Calculated properties

Ru2InP in Pmmn was studied in r2SCAN, where its elastic shear modulus equals 73 GPa and its Young modulus equals 192 GPa. Within r²SCAN+rVV10, GeNbTe in P4/nmm is found to have an elastic shear modulus of 34 GPa and a Young modulus of 85 GPa. Within r²SCAN+rVV10, hexagonal SnZnCaP2 in P6_3mc is found to have an elastic shear modulus of 40 GPa and a Young modulus of 99 GPa. Within r2SCAN, tetragonal TiGeTe in P4/nmm is found to have an elastic shear modulus of 32 GPa and a Young modulus of 76 GPa. Within r²SCAN+rVV10, monoclinic ZnHgCuAgI6 in C2 is found to have an elastic shear modulus of 8 GPa and a Young modulus of 20 GPa. tetragonal AlMoP in P4/nmm was studied in r2SCAN, where its elastic shear modulus equals 139 GPa and its Young modulus equals 334 GPa. trigonal Zr2YN3 in P-3m1 was studied in PBEsol, where its elastic shear modulus equals 153 GPa and its Young modulus equals 376 GPa. Within r2SCAN, monoclinic Ti5La2O13 in C2 is found to have an elastic shear modulus of 41 GPa and a Young modulus of 113 GPa. hexagonal Al5Zr6C9 in P6_3/mmc was studied in r²SCAN+rVV10, where its elastic shear modulus equals 159 GPa and its Young modulus equals 379 GPa. Within r²SCAN+U, monoclinic VY2O5 in C2/c is found to have an elastic shear modulus of 50 GPa and a Young modulus of 127 GPa. tetragonal CdAu4Ag4 in I4/mmm was studied in r2SCAN, where its elastic shear modulus equals 27 GPa and its Young modulus equals 76 GPa. MoRuIrB6 in Ama2 was studied in r2SCAN, where its elastic shear modulus equals 217 GPa and its Young modulus equals 529 GPa. Within r²SCAN+rVV10, cubic ZnZr3 in Pm-3m is found to have an elastic shear modulus of 51 GPa and a Young modulus of 130 GPa. hexagonal SnTiHf2B4 in P-6m2 was studied in r2SCAN, where its elastic shear modulus equals 153 GPa and its Young modulus equals 363 GPa. trigonal Al7YN8 in P3m1 was studied in r2SCAN, where its elastic shear modulus equals 99 GPa and its Young modulus equals 252 GPa. Li2VO2F in P-3m1 was studied in r²SCAN+U, where its elastic shear modulus equals 72 GPa and its Young modulus equals 178 GPa. FeF4 in Fdd2 was studied in r²SCAN+U, where its elastic shear modulus equals 19 GPa and its Young modulus equals 48 GPa. Sc2IrO6 in P42/mnm was studied in r2SCAN, where its elastic shear modulus equals 77 GPa and its Young modulus equals 205 GPa. Within r²SCAN+rVV10, trigonal InSbSi2Se6 in P-31c is found to have an elastic shear modulus of 16 GPa and a Young modulus of 42 GPa. orthorhombic Cd2Cs4GeSiTe8 in Pca2_1 was studied in r²SCAN+rVV10, where its elastic shear modulus equals 9 GPa and its Young modulus equals 22 GPa. triclinic RuN3Cl2 in P-1 was studied in r²SCAN+rVV10, where its elastic shear modulus equals 13 GPa and its Young modulus equals 34 GPa. orthorhombic PdBr2 in Pnnm was studied in r2SCAN, where its elastic shear modulus equals 5 GPa and its Young modulus equals 14 GPa. Sr3LaCu2Al2O10 in P21 was studied in r2SCAN, where its elastic shear modulus equals 57 GPa and its Young modulus equals 149 GPa. Within r2SCAN, Ge3Sb4Se9S3 in R3c is found to have an elastic shear modulus of 18 GPa and a Young modulus of 43 GPa. Within r2SCAN, hexagonal Au5PtV4N2 in P-6m2 is found to have an elastic shear modulus of 53 GPa and a Young modulus of 144 GPa. LuVSe2 in R-3m was studied in r2SCAN, where its elastic shear modulus equals 40 GPa and its Young modulus equals 103 GPa. Within r²SCAN+rVV10, CuMg2AlTe4 in I-4 is found to have an elastic shear modulus of 18 GPa and a Young modulus of 48 GPa. Within LDA, trigonal SnGaSr in P3m1 is found to have an elastic shear modulus of 33 GPa and a Young modulus of 79 GPa. Within r2SCAN, tetragonal Be2Si2C3 in I-4m2 is found to have an elastic shear modulus of 218 GPa and a Young modulus of 493 GPa. Within r2SCAN, tetragonal Pd8Te in I4/mmm is found to have an elastic shear modulus of 30 GPa and a Young modulus of 84 GPa. Within r2SCAN, orthorhombic Os2Si3 in Pbcn is found to have an elastic shear modulus of 137 GPa and a Young modulus of 345 GPa. Within r2SCAN, hexagonal CuThSi in P6_3/mmc is found to have an elastic shear modulus of 66 GPa and a Young modulus of 168 GPa.